{"formula": "wurtzite AlN", "sg": "P63mc", "case": "Y on Al's site next to Y on Al's site, charge -1, spin 1/2, about Cs symmetry, nucleus: Al with 4 N at 1.85 to 1.90 Å, 3.18 Å from the atom with the most spin, mean of 2 alike", "xc": "PBEsol on HSE06 geometries", "quadrupole coupling eQVzz/h of ²⁷Al [MHz]": -2.42, "net spin on the atom (in its Voronoi cell) [electrons]": 0.006}
{"formula": "alpha-alumina", "case": "Hf-for-Al substitution complexed with a vacancy on the Al sublattice, charge -1, spin 1/2, about C1 symmetry, nucleus: Al with 6 O at 1.84 to 1.99 Å, 1.99 Å from the atom with the most spin", "xc": "PBEsol on HSE06 geometries", "quadrupole coupling eQVzz/h of ²⁷Al [MHz]": 3.61, "net spin on the atom (in its Voronoi cell) [electrons]": -0.004}